Q: What does HSE06 ΔSCF on r2SCAN+rVV10 geometries give for a surface Zr atom (bonded to 6 O, and to Cl of the adsorbate; 1.6 Å below the adsorbate-free surface's top heavy atom; one of 2 alike) beside intact adsorbed HfCl4 on hydroxylated m-ZrO2(-111) at a bridging OH coverage of 4.5 nm⁻² (coverage 0.75 per nm²) (remark: its lab check passed, but had no case like this; a bond of the surface opens; less sure for a transition metal in a compound)?
A: The Zr 3d5/2 core-level shift with respect to the substrate line is 0.14 eV.

Q: What does r2SCAN ΔSCF on r2SCAN+rVV10 geometries give for a Zr atom (in C4H12N2Zr; bonded to 2 N, and to 2 O of the surface) of the adsorbed product of the step O-H* + O-Zr(NMe2)3* → (O)2Zr(NMe2)2* + HNMe2 (earlier: Zr(NMe2)4 binds at O-H and loses NMe2 as HNMe2) on amorphous SiO2 with 4.1 OH per nm² (coverage 0.69 per nm²) (remark: not checked against measurements; one small patch, and a learned potential made the glass; the surface is metastable, as it has a lower form; the product may have lower forms; less sure for a transition metal in a compound)?
A: The core-level Zr 3d5/2 binding-energy shift (relative to Zr bonded to 4 N in gaseous Zr(NMe2)4) is 1.55 eV, the initial-state part of the Zr 3d5/2 shift (relative to Zr bonded to 4 N in gaseous Zr(NMe2)4) is 1.85 eV and the final-state (screening) part of the Zr 3d5/2 shift (relative to Zr bonded to 4 N in gaseous Zr(NMe2)4) is -0.30 eV.

Task: estimate the HSE06 ΔSCF on r2SCAN+rVV10 geometries result for a Zr atom (bonded to 4 I, and to 3 O of the surface) of intact adsorbed ZrI4 on hydroxylated α-Al2O3(0001), with 15.3 bridging OH per nm² (coverage 0.73 per nm²) (remark: not checked against measurements; less sure for a transition metal in a compound).
Answer: ΔEB(Zr 3d5/2) relative to Zr bound to 4 I in ZrI4(g) -1.95 eV